SrBi2O6 in P-31m | DFT (r2SCAN) | stiffness coefficient c11 181 GPa | stiffness coefficient c12 95.0 GPa | stiffness coefficient c13 48.5 GPa | stiffness coefficient c33 83.0 GPa | stiffness coefficient c44 36.6 GPa | stiffness coefficient c15 11.6 GPa
BF3 in P21/c | r²SCAN+rVV10 | stiffness coefficient c44 2.0 GPa | stiffness coefficient c55 9.6 GPa | stiffness coefficient c66 4.7 GPa | stiffness coefficient c15 -0.6 GPa | stiffness coefficient c25 -0.3 GPa | stiffness coefficient c35 4.3 GPa
Li2Fe2NpO6 in C2/m | r²SCAN+U shifted to the HSE06 gap | long-wavelength limit of the optical refractive index n_∞ 2.34 | electronic dielectric constant 5.47 | index of refraction at 589 nm 2.43 | long-wavelength birefringence 0.266 | Δn(589 nm) 0.553 | optical absorption edge at 1 μm⁻¹ (direct transitions only) 1.81 eV
intermetallic Hf3IrAu2Al3 in P-62m, #189 | DFT (r2SCAN) | atomic volume 17.8 A^3/atom
Ag2CuMgF6 in P21/c | r²SCAN+U | highest spin moment in any atom-centred sphere 0.82 Bohr magnetons | average spin splitting in the highest 1 eV of occupied states 0.003 eV | average spin splitting within 1 eV above the conduction band minimum 0.00 eV | energy difference E_non-AM − E_AM between the most stable non-altermagnetic and altermagnetic orders 0.1 meV per magnetic atom
Ca2H2O6S in C2/c, #15 | DFT (r2SCAN) | bandgap (r2SCAN, SOC not included) 5.88 eV
C8H6Br4 in P-1, #2 | r²SCAN+rVV10 | E_f 0.01 eV per atom
KO5PU in C2/c, #15 | hybrid DFT (HSE06) | maximum absolute site-projected moment within U spheres 1.62 Bohr magnetons
potassium copper protactinium sulfide (K2Cu2PaS4) in C2/m, #12 | DFT (r2SCAN) | NN Cu–S separation 2.32 Å | NN Pa–S separation 2.73 Å | NN K–S separation 3.19 Å
HgCd2Te3 in Cc | r²SCAN+rVV10 shifted to the HSE06 gap | long-wavelength limit of the optical refractive index n_∞ 2.92 | electronic dielectric constant 8.54 | index of refraction at 589 nm 3.26 | long-wavelength birefringence 0.010 | Δn(589 nm) 0.044 | optical absorption edge at 1 μm⁻¹ (direct transitions only) 1.05 eV
strontium ruthenium germanide (SrRuGe3) in P6_3/mmc, #194 | DFT (r2SCAN) | R(450 nm) 57 % | R(550 nm) 51 % | R(633 nm) 52 % | R(650 nm) 50 %
intermetallic VMn2Co in Fm-3m, #225 | DFT (r2SCAN) | μ_0M 1.13 T | DOS spin polarization at E_F -19 %
intermetallic NbRh2Au in P4/mmm, #123 | DFT (r2SCAN) | resistivity–mean free path product along the worst axis 29.1 ×10⁻¹⁶ Ω m²
MoP3O9 in Cc | r²SCAN+U | NN P–O separation 1.48 Å | NN Mo–O separation 2.10 Å
CuSbTe in Pnma, #62 | r²SCAN+rVV10 | atomic volume 27.9 A^3/atom
Ca7Ni4Si13 in P4/m | DFT (r2SCAN) | resistivity–mean free path product along the worst axis 56.6 ×10⁻¹⁶ Ω m²
CH2O2·HF in Pnma, #62 | r²SCAN+rVV10 shifted to the HSE06 gap | n (E ∥ a, λ = 589 nm) 1.50 | refractive index n_b at 589 nm 1.36 | refractive index along the c axis at 589 nm 1.58
KGdCl4 in P-1 | hybrid DFT (HSE06) | calculated band gap E_g 5.85 eV
C2H8AsNO3 in P2_1, #4 | hybrid DFT (HSE06) | calculated smallest valence-to-conduction band separation at the same k-point 5.34 eV | calculated energy gap including spin-orbit interaction 5.34 eV
intermetallic Mg5Au6Al in Immm, #71 | DFT (r2SCAN) | NN Au–Al separation 2.71 Å | NN Mg–Au separation 2.79 Å
samarium platinum germanide (SmPtGe) in Pnma, #62 | DFT (r2SCAN) | L* value 71 | CIELAB a* 3 | b* coordinate in CIELAB colour space 4 | metric chroma C*_ab 5
lanthanum magnesium silicide (LaMgSi) in P4/nmm, #129 | DFT (r2SCAN) | La magnetic moment 0.30 Bohr magnetons | Si magnetic moment -0.04 Bohr magnetons
plutonium nickel arsenide (PuNiAs) in P6_3/mmc, #194 | DFT (r2SCAN) | R(450 nm) 44 % | R(550 nm) 45 % | R(633 nm) 49 % | R(650 nm) 49 %
potassium sodium scandium fluoride (KNaScF5) in C2/c, #15 | DFT (r2SCAN) | energy above the ground-state hull 45 meV/atom | energy of cohesion 4.94 eV per atom | theoretical density 2.56 g cm⁻³